First-principles data

Compound; Symmetry; System; Method; Remark; Work function φ [eV]
Ti2WRu intermetallic; P4/mmm; (110)-oriented surface, film 6.5 angstroms in thickness; r²SCAN; -; 4.60
rock salt yttrium monosulfide(001); -; film 8.2 angstroms in thickness; r2SCAN+SOC; doubtful; 2.17
Ta2Ni2GeSi(010); Pmc21; film 14.1 angstroms in thickness; r²SCAN; -; 4.32
AuIn8 intermetallic; I4/mmm; (100)-oriented surface, film 19.6 angstroms in thickness; HSE06; -; 3.84
Co4Ni8Cu intermetallic; C2/m; (100)-oriented surface, film 7.7 angstroms in thickness; r²SCAN; -; 4.34
calcium silver copper silicide CaAgCuSi2; -; (100) thin film, ~8 Å thick, outermost Ag replaced by Pd; r²SCAN; -; 4.12
Hf6ZrTi2 intermetallic; P6/mmm; (10-10)-oriented surface, film 8.4 angstroms in thickness; optB88-vdW; -; 3.50
NbVMn2 intermetallic; -; (110) thin film, slab thickness of about 10 Å; PBEsol; -; 4.63